First-principles data

r2SCAN meta-GGA predicts that the recoil ejection of Pd from the surface of pristine palladium (111) surface (outward normal kick, outermost Pd site with 9 Pd-Pd bonds to the surface, 0.79 nm² surface cell at 0 K) has an average Pd-Pd bond length to the surface before the kick of 2.76 angstrom, a pre-kick Bader charge of the kicked Pd of -0.03 e and a mean Bader charge on the bonded Pd neighbors before the kick of -0.01 e.